Simulation summary

When MoO$_{2}$(C5H7O2)2 on the Mo(110) surface precovered with 4.6 O per nm² (1.75 nm² cell, acac: acetylacetonate) is calculated with rev-vdW-DF2 (remark: this method missed its lab check on clean surfaces), the adsorption energy E$_{ads}$ (negative = bound) is -5.51 eV.
We ran rev-vdW-DF2//r2SCAN+rVV10 on SiMe4 adsorbed on aminated monoclinic HfO2(001), with 3.8 bridging NH2 and 3.8 bridging OH per nm² (coverage 0.95 per nm², intact) (remark: not checked against measurements; the surface is metastable, as it has a lower form) and found that its adsorption energy (negative if bound) is -0.38 eV.
When SiMe3(NMe2) adsorbed on bare amorphous Al2O3 (molecular adsorption, coverage 0.90 nm⁻²) is calculated with RPBE-D3//r2SCAN+rVV10 (remark: not checked against measurements; one small patch, and a learned potential made the glass; at best metastable, as a reacted form is lower in r2SCAN+rVV10), the adsorption energy (negative if bound) is -1.76 eV.
When CoCp2 adsorbed on Si0.5Ge0.5(100), with OH on each dimer's Si and H on its Ge, on alternate sides of the row (molecular adsorption, coverage 0.82 nm⁻²) is calculated with ωB97M-V//r2SCAN+rVV10 (remark: not checked against measurements; one random arrangement of the alloy), the adsorption energy (negative if bound) is -0.81 eV.
We ran r2SCAN+rVV10//rev-vdW-DF2 on Co(EtCp)2 adsorbed on Si-terminated CoSi2(111) precovered with 4.0 CH3 per nm² (1.49 nm² cell) (remark: the same calculation in rev-vdW-DF2 missed its lab check on clean surfaces; includes a transfer of charge that depends on the cell, and is probably overstated) and found that its adsorption energy E$_{ads}$ (negative = bound) is -1.04 eV and its ΔE$_{ads}$ relative to the clean surface (positive = weaker adsorption) is 0.92 eV.
When SiCl4 adsorbed on Co/Si-terminated CoSi(100) precovered with 2.6 acac per nm² (1.56 nm² cell, acac: acetylacetonate) is calculated with r2SCAN+rVV10//rev-vdW-DF2 (remark: the same calculation in rev-vdW-DF2 missed its lab check on clean surfaces; the slab's lower magnetic state isn't used), the adsorption energy E$_{ads}$ (negative = bound) is -0.45 eV.
When PtCl2(CO)2 adsorbed on Si-terminated PtSi(011) (axes b < a < c) precovered with 5.7 I per nm² (1.58 nm² cell) is calculated with optB88-vdW//rev-vdW-DF2 (remark: the same calculation in rev-vdW-DF2 missed its lab check on clean surfaces; the surface itself rearranges; it may split as it lands), the adsorption energy E$_{ads}$ (negative = bound) is -0.70 eV.
We ran r2SCAN+rVV10 on W(CO)$_{6}$ on hydroxylated wurtzite ZnO(0001) (5.6 bridging OH/nm²) (molecular adsorption, coverage 0.92 nm⁻²) (remark: not checked against measurements; the slab has an unscreened polarization field; a bond of the surface opens) and found that its adsorption energy (negative if bound) is -1.46 eV.
When SiH2Cl2 adsorbed on Si-terminated NbSi2(10-12) precovered with 7.8 CH3O per nm² (1.53 nm² cell) is calculated with rev-vdW-DF2 (remark: this method missed its lab check on clean surfaces; the surface itself rearranges; an adsorbed state may be short-lived; it may split as it lands), the adsorption energy E$_{ads}$ (negative = bound) is -0.28 eV.
We ran HSE06-D3//r2SCAN+rVV10 on Ti(OiPr)4 adsorbed on bare GaN(10-10) (molecular adsorption, coverage 0.55 nm⁻²) (remark: not checked against measurements) and found that its adsorption energy (negative if bound) is -4.57 eV.
We ran rev-vdW-DF2 on Rh(EtCp)(CO)2 adsorbed on Rh(111) precovered with 7.6 CO per nm² (surface cell area 1.57 nm²) (remark: this method missed its lab check on clean surfaces) and found that its adsorption energy E$_{ads}$ (negative = bound) is -2.94 eV.
When Si-terminated tetragonal WSi$_{2}$(112) with 9.6 F per nm² preadsorbed plus a further adsorbed F atom (surface cell area 1.24 nm²) is calculated with optB88-vdW//rev-vdW-DF2 (remark: the same calculation in rev-vdW-DF2 missed its lab check on clean surfaces; the surface itself rearranges; may include a further rebuilding of the surface), the adsorption energy E$_{ads}$ (negative = bound) is -4.91 eV and the ΔE$_{ads}$ relative to the clean surface (positive = weaker adsorption) is 0.73 eV.
We ran optB88-vdW//rev-vdW-DF2 on SiH4 adsorbed on Ru/Si-terminated CsCl-type RuSi(110) precovered with 2.1 tmm per nm² (0.97 nm² cell, tmm: trimethylenemethane) (remark: the same calculation in rev-vdW-DF2 missed its lab check on clean surfaces; it may split as it lands) and found that its adsorption energy E$_{ads}$ (negative = bound) is -1.46 eV.
We ran RPBE-D3//r2SCAN+rVV10 on Si$_{2}$H$_{6}$ adsorbed on fluorinated bixbyite Y$_{2}$O$_{3}$(111) with 3.1 bridging F per nm² (molecular adsorption, coverage 0.52 nm⁻²) (remark: not checked against measurements) and found that its adsorption energy (negative if bound) is -0.32 eV.
We ran r2SCAN+rVV10//rev-vdW-DF2 on Si$_{2}$Cl$_{6}$ on CH$_{3}$-covered C54 TiSi$_{2}$(111) (Si-terminated, initially 8.8 CH$_{3}$/nm²) (surface cell area 1.36 nm²) (remark: the same calculation in rev-vdW-DF2 missed its lab check on clean surfaces; the surface itself rearranges; may include a further rebuilding of the surface) and found that its adsorption energy E$_{ads}$ (negative = bound) is -0.45 eV and its ΔE$_{ads}$ relative to the clean surface (positive = weaker adsorption) is 0.05 eV.
We ran HSE06-D3//r2SCAN+rVV10 on O$_{2}$ adsorbed on the clean NiO(100) surface (molecular adsorption, coverage 0.73 nm⁻²) (remark: not checked against measurements; no Hubbard U) and found that its adsorption energy (negative if bound) is -0.01 eV.
We ran r2SCAN+rVV10 on In(CH3)3/TaC(100) (clean surface) (molecular adsorption, coverage 0.78 nm⁻²) (remark: this method missed its lab check) and found that its adsorption energy (negative if bound) is -1.60 eV.
When H$_{2}$ adsorbed on the mixed aluminum/scandium-terminated (111) face of Al$_{3}$Sc already covered with 6.0 iodine atoms per square nanometer (surface cell area 1.16 nm²) is calculated with r2SCAN+rVV10//rev-vdW-DF2 (remark: the same calculation in rev-vdW-DF2 missed its lab check on clean surfaces), the adsorption energy E$_{ads}$ (negative = bound) is -0.04 eV.
When AlH(CH$_{3}$)$_{2}$ adsorbed on the CO-precovered Al-terminated RuAl(100) surface (11.2 CO/nm²) (surface cell area 1.07 nm²) is calculated with RPBE//rev-vdW-DF2 (remark: the same calculation in rev-vdW-DF2 missed its lab check on clean surfaces; an adsorbed state may be short-lived), the adsorption energy E$_{ads}$ (negative = bound) is 0.15 eV.
We ran rev-vdW-DF2//r2SCAN+rVV10 on InMe3 adsorbed on hydroxylated MgO(111), with 13.1 bridging OH per nm² (molecular adsorption, coverage 1.09 nm⁻²) (remark: not checked against measurements) and found that its adsorption energy (negative if bound) is -0.93 eV.
We ran RPBE//rev-vdW-DF2 on Al(CH3)3 adsorbed on Al-terminated Al3Ti(110) precovered with 17.1 Al per nm² (1.4 nm² cell) (remark: the same calculation in rev-vdW-DF2 missed its lab check on clean surfaces) and found that its adsorption energy E$_{ads}$ (negative = bound) is 0.11 eV.
We ran r2SCAN+rVV10 on N$_{2}$H$_{4}$ adsorbate on Si(110) with a complete Si–H termination layer (molecular adsorption, coverage 0.80 nm⁻²) (remark: not checked against measurements) and found that its adsorption energy (negative if bound) is -0.26 eV.
When SiH$_{3}$N(CH$_{3}$)$_{2}$ on Si-terminated tetragonal MoSi$_{2}$(112) with 8.1 preadsorbed Cl atoms per nm² (surface cell area 1.24 nm²) is calculated with rev-vdW-DF2 (remark: this method missed its lab check on clean surfaces; the surface itself rearranges; the layer has a lower arrangement that the search missed; may include a further rebuilding of the surface), the adsorption energy E$_{ads}$ (negative = bound) is -0.52 eV.
When SiH2(NHtBu)2 adsorbed on 4H-SiC(0001), with one H on each top Si atom (molecular adsorption, coverage 0.64 nm⁻²) is calculated with rev-vdW-DF2//r2SCAN+rVV10 (remark: not checked against measurements), the adsorption energy (negative if bound) is -0.48 eV.
When SiH$_{2}$I$_{2}$ adsorbed on the N(CH$_{3}$)$_{2}$-precovered Si-terminated Mo$_{3}$Si(110) surface (3.7 N(CH$_{3}$)$_{2}$/nm²) (surface cell area 1.35 nm²) is calculated with RPBE//rev-vdW-DF2 (remark: the same calculation in rev-vdW-DF2 missed its lab check on clean surfaces; the layer rearranges into a higher form than its reference, and a lower one may exist; the search may have missed a lower arrangement of the layer), the adsorption energy E$_{ads}$ (negative = bound) is 0.44 eV.
When AsH$_{3}$ adsorbed on hydroxylated hexagonal La$_{2}$O$_{3}$(0001) with 10.0 OH per nm² (molecular adsorption, coverage 0.83 nm⁻²) is calculated with rev-vdW-DF2//r2SCAN+rVV10 (remark: not checked against measurements; one of several forms of this termination; the surface is metastable, as it has a lower form; a bond of the surface opens), the adsorption energy (negative if bound) is -0.30 eV.
When ZnEt2 adsorbed on β-Si3N4(0001) with 6.0 Si-H and 6.0 NH per nm² (coverage 0.67 per nm², intact) is calculated with HSE06-D3//r2SCAN+rVV10 (remark: not checked against measurements), the adsorption energy (negative if bound) is -0.73 eV.
When hexafluorobutadiene adsorbed on bare In0.5Ga0.5As(110) (molecular adsorption, coverage 0.69 nm⁻²) is calculated with ωB97M-V//r2SCAN+rVV10 (remark: the same calculation in r2SCAN+rVV10 missed its lab check; the alloy is an ordered stand-in), the adsorption energy (negative if bound) is -1.36 eV.
When SiMe3Cl adsorbed on GaAs(100)-(2×2), ending in As dimers with one H each (molecular adsorption, coverage 0.78 nm⁻²) is calculated with RPBE-D3//r2SCAN+rVV10 (remark: not checked against measurements), the adsorption energy (negative if bound) is -0.45 eV.
When WF$_{6}$ adsorbed on the clean ZrN(100) surface (molecular adsorption, coverage 0.73 nm⁻²) is calculated with r2SCAN+rVV10 (remark: this method missed its lab check), the adsorption energy (negative if bound) is -5.23 eV.
When C$_{2}$H$_{4}$/θ-TaN(0001) with a full monolayer of NH on the next-layer N positions (molecular adsorption, coverage 1.12 nm⁻²) is calculated with r2SCAN+rVV10 (remark: not checked against measurements; an idealized termination), the adsorption energy (negative if bound) is -0.23 eV.
We ran RPBE-D3//r2SCAN+rVV10 on ClF3 adsorbed on a free monolayer of h-BN (coverage 0.74 per nm², intact) (remark: not checked against measurements) and found that its adsorption energy (negative if bound) is -0.34 eV.